* Ni–Zn pair (neutral atoms, isolated), state: lowest found, energy reference: free atoms: scalar-relativistic CCSD(T) (remark: not checked against measurements) interatomic potential at 0.7 Å 412.3 eV, interatomic potential at 0.8 Å 249.1 eV, interatomic potential at 0.9 Å 149.8 eV, interatomic potential at 1 Å 91.76 eV, interatomic potential at 1.1 Å 56.81 eV, interatomic potential at 1.2 Å 35.11 eV
* Tc–Pb pair (neutral atoms, isolated), state: lowest found, energy reference: free atoms: scalar-relativistic PBE0 (remark: not checked against measurements) interatomic potential at 0.9 Å 464.8 eV, interatomic potential at 1 Å 293.9 eV
* Mo–Pd pair (neutral atoms, isolated), state: lowest found, energy reference: free atoms: scalar-relativistic MP2 (remark: not checked against measurements) interatomic potential at 0.45 Å 3812.8 eV, interatomic potential at 0.5 Å 2786.5 eV, interatomic potential at 0.6 Å 1592.4 eV, interatomic potential at 0.7 Å 940.0 eV, interatomic potential at 0.8 Å 547.5 eV, interatomic potential at 0.9 Å 321.7 eV
* F–Sc pair (neutral atoms, isolated), state: lowest found, energy reference: free atoms: scalar-relativistic ωB97M-V (remark: not checked against measurements) interatomic potential at 1.5 Å -4.256 eV